PBEsol+DMFT at 600 K with a U on the anions run on Mn2V3O8 (Pca21), double counting: following, bands: pbesol, kelvin: 600, wavelength: 633 finished: energy gap of the paramagnetic phase in the DMFT optical-response calculation = 0.4 eV, reflectance at a wavelength of 633 nm from dynamical mean-field theory = 14 %, DMFT-calculated linear absorption coefficient for 633 nm light = 5.2 per μm, photon energy at which an insulator's DMFT absorption coefficient reaches 5 μm⁻¹ = 1.9 eV, solar absorptance α_s of the 200 nm insulating film (DMFT) = 60 %
r2SCAN+DMFT at 600 K with no U on the anions and a fixed double counting run on Sr2CoNiGe2N (Cm), double counting: fixed, bands: r2scan, kelvin: 600, wavelength: 5000 finished: energy gap of the paramagnetic phase in the DMFT optical-response calculation = 0.0 eV, reflectance at a wavelength of 5000 nm from dynamical mean-field theory = 86 %, DMFT-calculated linear absorption coefficient for 5000 nm light = 27.5 per μm, ratio of DMFT to DFT optical spectral weight up to 0.5 eV = 95 %, DMFT solar absorptance of a flat surface = 47.9 %, daylight transmittance of a 10 nm film of the metal from dynamical mean-field theory = 40 %
r2SCAN+DMFT at 600 K with a fixed double counting run on Fe4AlGe (P3m1), double counting: fixed, bands: r2scan, kelvin: 600, wavelength: 5000 finished: energy gap of the paramagnetic phase in the DMFT optical-response calculation = 0.0 eV, reflectance at a wavelength of 5000 nm from dynamical mean-field theory = 79 %, DMFT-calculated linear absorption coefficient for 5000 nm light = 20.9 per μm, ratio of DMFT to DFT optical spectral weight up to 0.5 eV = 119 %, DMFT solar absorptance of a flat surface = 43.2 %, daylight transmittance of a 10 nm film of the metal from dynamical mean-field theory = 29 %
r2SCAN+DMFT at 600 K with a fixed double counting run on MnCu3 (Pm-3m) finished: energy gap of the paramagnetic phase in the DMFT optical-response calculation = 0.0 eV, ratio of DMFT to DFT optical spectral weight up to 0.5 eV = 122 %, reflectance at a wavelength of 5000 nm from dynamical mean-field theory = 86 %, DMFT solar absorptance of a flat surface = 31.2 %
r2SCAN+DMFT at 600 K with U = 11 eV and no U on the anions run on CoTi2O5 (Cmcm), u: 11.0, double counting: following, bands: r2scan, kelvin: 600, wavelength: 633 finished: energy gap of the paramagnetic phase in the DMFT optical-response calculation = 2.6 eV, reflectance at a wavelength of 633 nm from dynamical mean-field theory = 16 %, DMFT-calculated linear absorption coefficient for 633 nm light = 0.0 per μm, photon energy at which an insulator's DMFT absorption coefficient reaches 5 μm⁻¹ = 3.2 eV, solar absorptance α_s of the 200 nm insulating film (DMFT) = 7.2 %